Computed values

MgHg$_{2}$SeTe$_{2}$ (010) (Cm), film 4.5 angstroms in thickness by GGA-PBEsol → surface energy per unit area 0.20 J m⁻²
Ta$_{4}$W (100) (I4/m), film 10.9 angstroms in thickness by LDA (remark: doubtful: it includes the strain energy of another functional's geometry) → surface energy per unit area 3.37 J m⁻²
SrPdAgSi$_{2}$ (100) (I$\bar{4}$m2), film 8.7 angstroms in thickness by r2SCAN+rVV10 (remark: doubtful: it includes the strain energy of another functional's geometry) → surface energy per unit area 1.22 J m⁻²
MgRhSb (110) (F$\bar{4}$3m), film 10.9 angstroms in thickness by r²SCAN → surface energy per unit area 1.05 J m⁻²
VMoN2 (P-6m2), (11-20) surface, 4.2 Å film by HSE12s (remark: doubtful: it includes the strain energy of another functional's geometry) → surface energy per unit area 3.03 J m⁻²
MgHg$_{2}$SSe$_{2}$ (100) (Cmc2$_{1}$), film 12.7 angstroms in thickness by r2SCAN+SOC (remark: doubtful: it includes the strain energy of another functional's geometry) → surface energy per unit area 0.18 J m⁻²
GeO2 (C2/m), (100) surface, 13.7 Å film by SevenNet-0+D3(BJ) (machine-learned potential) → surface energy per unit area 0.90 J m⁻²
SrMgCu$_{2}$Zn$_{2}$ (11$\bar{2}$0) (P$\bar{3}$m1), film 8.6 angstroms in thickness by r²SCAN → surface energy per unit area 1.01 J m⁻²
L12 AgCu3 (Pm-3m), (111) surface, 4.3 Å film by EAM (force field) → surface energy per unit area 1.06 J m⁻²
Ni$_{2}$AuCu (100) (I$\bar{4}$m2), film 5.5 angstroms in thickness by HSE06 (remark: doubtful: it includes the strain energy of another functional's geometry) → surface energy per unit area 1.06 J m⁻²
Sr2RhGa (R3m), (11-20) surface, 10.7 Å film by MACE-MPA-0 (machine-learned potential) → surface energy per unit area 0.55 J m⁻²
hexagonal cobalt(II) sulfide (10$\bar{1}$0), film 5.7 angstroms in thickness by MS-PBEl (remark: doubtful: it includes the strain energy of another functional's geometry) → surface energy per unit area 0.53 J m⁻²
La$_{2}$Ni$_{4}$P$_{3}$ (100) (I$\bar{4}$m2), film 3.9 angstroms in thickness by r2SCAN+rVV10 → surface energy per unit area 1.73 J m⁻²
Al$_{2}$PAs (11$\bar{2}$0) (R$\bar{3}$m), film 5.4 angstroms in thickness by PET-OMAD-S (machine-learned potential) → surface energy per unit area 1.02 J m⁻²
Hf$_{2}$CuGe$_{2}$ (010) (C2/m), film 3.8 angstroms in thickness by SevenNet-0 (machine-learned potential) → surface energy per unit area 1.74 J m⁻²
CuAl5 (Pmmm), (110) surface, 6.7 Å film by HSE06 (remark: doubtful: it includes the strain energy of another functional's geometry) → surface energy per unit area 0.83 J m⁻²
tetragonal UPd2Ge2 (100) surface (I4/mmm), 6.1 Å film by r²SCAN (remark: not the ground state; doubtful: it includes the strain energy of another functional's geometry) → surface energy per unit area 1.43 J m⁻²
W2MoCo3 (Pmm2), (110) surface, 8.5 Å film by GGA-PBEsol → surface energy per unit area 2.84 J m⁻²
V$_{6}$Ga$_{2}$C (101) (I4/mmm), film 8.8 angstroms in thickness by SevenNet-l3i5 (machine-learned potential) → surface energy per unit area 1.99 J m⁻²
CsCl-type neptunium monotelluride (110), film 13.1 angstroms in thickness by GGA-PBEsol → surface energy per unit area 0.78 J m⁻²
InAl3P2Sb2 (P3m1), (11-20) surface, 4.2 Å film by GGA-PBEsol → surface energy per unit area 0.52 J m⁻²
HfNH (110) (F$\bar{4}$3m), film 10.4 angstroms in thickness by sX-LDA (remark: doubtful: it includes the strain energy of another functional's geometry) → surface energy per unit area 1.71 J m⁻²
Sr2ZnPAs (Cmc21), (110) surface, 4.1 Å film by HSE06 → surface energy per unit area 0.66 J m⁻²
TaPt (101) (P4/mmm), film 18.4 angstroms in thickness by r2SCAN+SOC → surface energy per unit area 2.42 J m⁻²